| Compound | Symmetry | System | Method | Remark | Density of states within about 0.4 eV of the Fermi level [states/eV per atom] |
|---|---|---|---|---|---|
| WPO4 | Cmcm | pressurized to 15 GPa | N12 | doubtful: a missing or small moment may come from starting with too little spin, or none | 0.528 |